Calculated properties

Q: What does hybrid DFT (HSE06) give for Co1 Ni5 O6 in P-3m1, trigonal?
A: The magnetic moment is 0.08 μB/atom.

Task: estimate the PBE+U result for Co1 Ge2 K3 O7 in C2/c, monoclinic.
Answer: magnetic moment 0.31 μB/atom

Task: estimate the DFT (LDA) result for Co2Ti2SiGe in P-6m2.
Answer: magnetic moment 0.34 μB/atom

Task: estimate the DFT-PBEsol result for L12 Pd3Fe (-1.2% (001) biaxial strain).
Answer: magnetic moment 1.07 μB/atom
Experimentally, unstrained Pd3Fe (Cu3Au type, Pm-3m) has a saturation moment per atom of 1.1 μB (polycrystal, atomically ordered, extrapolated to 0 K, magnetisation).

Q: What does DFT (r2SCAN) give for Co3 Fe4 Ni1 in Cmmm, orthorhombic (-0.75% uniaxial deformation along [010])?
A: The magnetic moment is 2.29 μB/atom.

Q: What does DFT-PBEsol give for Co3 Mo1 in P-6m2, hexagonal?
A: The magnetic moment is 0.96 μB/atom.

Q: What does DFT (r2SCAN) give for Al1 Au1 Mn2 in Pmmm, orthorhombic (+1.5% (001) biaxial strain)?
A: The magnetic moment is 1.78 μB/atom.

Task: estimate the DFT (r2SCAN) result for Co1 Ni1 O3 in R-3, rhombohedral.
Answer: magnetic moment 0.59 μB/atom

Task: estimate the DFT (LDA) result for Cu3 Ni1 Pt1 in R3m, rhombohedral (+3% (0001) biaxial strain).
Answer: magnetic moment 0.07 μB/atom

Task: estimate the HSE03 result for Cr2F5 in C2/c (spins ferromagnetic).
Answer: magnetic moment 1.00 μB/atom

Q: What does LAK give for Fe1 P1 Pt1 in P-62m, hexagonal?
A: The magnetic moment is 1.00 μB/atom.

Task: estimate the DFT-PBE result for Ni2 Si4 Sr1 in Fddd, orthorhombic.
Answer: magnetic moment 0.00 μB/atom